DFT results

Compound; System; Theory; Ni–N(amine) Wiberg bond index; Wiberg bond index for Ni–O(aqua)
aqueous [Ni(C2H8N2)(H2O)4]²⁺; "octahedral, triplet, ligand bound by 2 amine N; ligand, in any protonation state: ethylenediamine"; ωB97M-V/SMD//B3LYP-D4 with no outer waters; 0.24; 0.15